V_N–O complex near the Si3N4/polar Al0.25Ga0.75N interface, amorphous Si3N4 on Al0.25Ga0.75N(000-1) (N face), interface no. 2, 1.4 Å from the interface into the Si3N4 by HSE (remark: one site in one model; one charge is only metastable; this method missed its lab check) -> defect transition level (+1/0) above EV of Al0.25Ga0.75N 3.91 eV
Ga_Al centre near the interface of Al2O3-capped Al0.25Ga0.75N(0001), 1.2 Å inside the a-Al2O3 layer, measured from interface 2 with the N-face (000-1) of Al0.25Ga0.75N, site bonded to 1 N atoms and 4 O atoms by r²SCAN (remark: one site in one model; one charge is only metastable; the same calculation in HSE06 missed its lab check) -> defect transition level (+1/0) above EV of Al0.25Ga0.75N -0.24 eV
an N dangling bond (backed by three Ga) with S in place of the N near the interface of SiO2 on the polar faces of Al0.25Ga0.75N, 1.1 Å into the Al0.25Ga0.75N from interface 2, the N face, (000-1), of Al0.25Ga0.75N against SiO2 by HSE (remark: one site in one model; a metastable level; the carrier is trapped on other atoms nearby; this method missed its lab check) -> defect transition level (+1/0) above EV of Al0.25Ga0.75N 0.64 eV